DFT results

We ran BLYP on the (001) surface of ScNbSi [P4/nmm] (14.6 Å film) and found that its work function is 1.77 eV.
When the (10-10) surface of hexagonal Pd3Ni3Ge2Si [P-62m, No. 189] (thickness t = 21.5 Å) is calculated with PBEsol, the work function is 4.74 eV.
We ran PBEsol on the (10-10) surface of hexagonal Sc2Mn3Ge [P63/mmc, No. 194] (thickness t = 4.2 Å) and found that its work function is 3.36 eV.
When the (110) surface of monoclinic OsSbTe [P21/c, No. 14] (thickness t = 8.9 Å) is calculated with HSE06, the work function is 4.74 eV.
We ran optB88-vdW on the (100) surface of tetragonal Zr2AuAg [I4/mmm, No. 139] (thickness t = 10.6 Å) and found that its work function is 4.04 eV.
We ran r2SCAN+rVV10 on the (100) surface of Co6Pd [I4/mmm] (3.8 Å film) and found that its work function is 4.33 eV.
We ran BEEF-vdW on the (001) surface of inverse trirutile WV2O6 (thickness t = 8.6 Å) and found that its work function is 4.08 eV.
When the (110) surface of orthorhombic Sc3ZnN [Cmcm, No. 63] (thickness t = 6.3 Å) is calculated with PBEsol, the work function is 2.73 eV.